Calculated properties

amorphous In-Ga-Zn-O (In:Ga:Zn = 2:1:1), In atom (bonded to 6 O; 3.15 Å from the defect) at interstitial H (charge -1; as a hydroxyl; nearest metals Zn at 2.1 Å, Zn at 2.3 Å, Ga at 2.3 Å, In at 2.7 Å and In at 3.0 Å) / HSE06 on r2SCAN geometries (remark: such values missed their lab check, which had only other elements; a learned potential made the glass; it may ionize in a larger cell; metals trap two of the electrons, and in HSE06 such forms are almost never as stable as charge +1) / ¹¹⁵In quadrupolar coupling constant C_Q: -157 MHz
low-density a-InGaZnO4 model with ρ = 5.24 g·cm⁻³, O atom (bonded to 2 In and 1 Ga at 1.85 to 2.20 Å), melt-quench model no. 2, without defects / r2SCAN with semicore states (remark: such values missed their lab check; a learned potential made the glass) / ¹⁷O quadrupolar coupling constant C_Q: 5.01 MHz
α-Al2O3 (0001) (hydroxylated, bridging OH: 15.3 nm⁻²), C atom (in a molecule with no bond to the surface; bonded to 2 C and N) of intact adsorbed aniline, coverage 0.73 × 10¹⁴ cm⁻² / r2SCAN ΔSCF on r2SCAN+rVV10 geometries / BE(C 1s) relative to E_vac of the surface prior to adsorption (single-line experimental calibration): 290.74 eV
elementary step *SiCH3 + *H → *CH4 + *Si on the Ni-terminated (100) surface of δ-phase Ni2Si (b < a < c setting) / r2SCAN+rVV10//rev-vdW-DF2 (remark: not checked against measurements; the surface itself rearranges) / surface reaction energy ΔE, each adsorbate in its own cell: 0.30 eV
unimolecular gas-phase decomposition of RuI(CO)4 to RuI(CO)3 + CO / PBE0-D3(BJ)//ωB97X-D3(BJ) (remark: not checked against measurements) / bond cleavage energy at 0 K: 1.25 eV
SiCl2CH2CHCH2 adsorbed at the Si-terminated (011) face of MnP-structured RhSi, with axes b < a < c / rev-vdW-DF2 (remark: some starts fell apart, so it may be short-lived) / d(C–Si) in the adsorbate: 1.90 angstrom / longest intra-adsorbate Si-Cl bond length: 2.29 angstrom
the gas-phase reaction V(NMe2)4 → VH(NMe2)3 + MeN=CH2 / transition-state theory on r2SCAN-D4//PBE0-D3(BJ) (remark: not checked against measurements; the saddle lies below the separated products) / lg(k∞/s⁻¹) at T = 200 °C: -9.1 / lg(k∞/s⁻¹) at T = 300 °C: -5.1 / lg(k∞/s⁻¹) at T = 400 °C: -2.2
methylated amorphous SiO2 with 2.8 Si-CH3/nm² and 1.4 OH/nm² (model of SiOCH), reaction AcOH → OAc* + H* (by O-H scission, opening one of the surface's Si-O bonds; AcOH = acetic acid), 1.45 nm² slab cell, gas phase at 10 Pa / transition-state theory on optB88-vdW//r2SCAN+rVV10 (remark: r2SCAN+rVV10 missed its lab check on sticking probabilities; a lower, reacted state exists; one patch of a glass that a learned potential made; the product can fall back, so it assumes a further step that takes 1 s; the slab may have a lower form; with estimated vibrations) / log10 of the net rate per site in s⁻¹ at 150 °C, ignoring competing reactions: -14.6 / log10 of the net rate per site in s⁻¹ at 250 °C, ignoring competing reactions: -14.6 / log10 of the net rate per site in s⁻¹ at 350 °C, ignoring competing reactions: -14.5 / log10 of the net rate per site in s⁻¹ at 450 °C, ignoring competing reactions: -14.5